Calculations on an O atom (bonded to 1 In, 2 Ga and 1 Zn; 2.84 Å from the defect) at an O vacancy (charge +2; the missing O was bonded to 3 In; nearest metals In at 2.3 Å, In at 2.6 Å, In at 2.7 Å, Ga at 2.8 Å and Ga at 3.1 Å) in amorphous InGaZnO$_{4}$ quenched at 3 K/ps with HSE06 on r²SCAN geometries (remark: such values missed their lab check; a learned potential made the glass) yield a C_Q(¹⁷O) of -1.68 MHz.